crystal	symmetry	case	method	remark	result
amorphous InGaZnO4	-	O atom (bonded to 2 In and 1 Ga; 3.31 Å from the defect) at an O vacancy (charge +2; the missing O was bonded to 1 In and 2 Ga; nearest metals Ga at 1.9 Å, Ga at 2.2 Å, In at 2.3 Å, Zn at 2.8 Å and Zn at 2.9 Å)	r2SCAN meta-GGA	not checked against measurements; a learned potential made the glass; without the cell's charged background, about 0.2 eV higher per unit of positive charge; with the core hole its sign may differ	initial-state O 1s core-level shift (CLS) from the mean O binding energy in the defect-free film 0.20 eV; change in the atom's initial-state O 1s binding energy on introducing the defect 0.78 eV
gas-phase reaction Cu(dmae)2 → Cu(dmae) + dmae	-	dmae: 2-dimethylaminoethoxo	ωB97M-V//PBE0-D3(BJ)	not checked against measurements	BDE_298 353.5 kJ/mol; Gibbs free energy of reaction at 298 K and 1 bar 287 kJ/mol; Gibbs free energy of reaction at 500 K and 1 bar 241 kJ/mol; Gibbs free energy of reaction at 700 K and 1 bar 195 kJ/mol
amorphous 5:1:6 indium-gallium-zinc oxide	-	In atom (bonded to 6 O; 3.84 Å from the defect) at an O vacancy (charge 0; the missing O was bonded to 1 In, 1 Ga and 1 Zn; nearest metals Zn at 1.5 Å, Ga at 1.7 Å, In at 2.7 Å, Zn at 3.2 Å and Zn at 3.4 Å)	r2SCAN meta-GGA	not checked against measurements; a learned potential made the glass; it may ionize in a larger cell; with the core hole its sign may differ	initial-state In 1s core-level shift (CLS) from the mean In binding energy in the defect-free film 0.07 eV; change in the atom's initial-state In 1s binding energy on introducing the defect -0.25 eV
silicon (100) surface (2×1) whose dimers each carry one hydrogen atom and one OH group, with all the groups on the same side of the row	-	Ta atom (bonded to 5 Cl, and to O of the surface) of intact adsorbed TaCl5, 0.85 nm⁻² coverage	r2SCAN ΔSCF on r2SCAN+rVV10 geometries	not checked against measurements; less sure, as electrons probably drifted into a level that the hole pulls down; less sure for a transition metal in a compound	Ta 4f7/2 CLS relative to Ta coordinated to 5 Cl in an isolated TaCl$_{5}$ molecule -2.83 eV; Ta 4f7/2 BE shift due to final-state effects, referenced to Ta with 5 bonded Cl neighbors in TaCl$_{5}$ vapor -2.20 eV
MeOH adsorbed on Ru(0001), with a full layer of H in fcc hollows	-	coverage 0.99 per nm², intact	vdW-DF2	not checked against measurements	E$_{slab}$+ads − E$_{slab}$ − E$_{ads}$,free -0.24 eV
W	Im-3m	randomly placed Al atoms on W sites, 6.0 per 100 lattice sites	LDA on PBEsol geometries	-	DOS at E$_{F}$ 0.43 states/(eV atom)
gaseous TaF2(NH2)	-	name: amidodifluorotantalum	ωB97M-V//ωB97X-D3(BJ)	-	energy of the optimised cation relative to the vertically ionised molecule -0.10 eV
SiGe (F-43m) with 6.25% of the Ge atoms replaced by Sn (1.5×10²¹ cm⁻³)	-	periodically doped ordered alloy, neutral impurities, r2SCAN cell parameters from before doping, excluding SOC	HSE06 on r2SCAN geometries	not checked against measurements	electron–dopant scattering potential (rms matrix element × cell volume) for states 1.13 Å⁻¹ apart and 0.07 eV from the band edge 18 eV Å³